First-principles data

| formula | space group | theory | mean atomic volume [Å³/atom] |
|---|---|---|---|
| tetragonal FeGeY | P4/nmm, #129 | r²SCAN | 19.2 |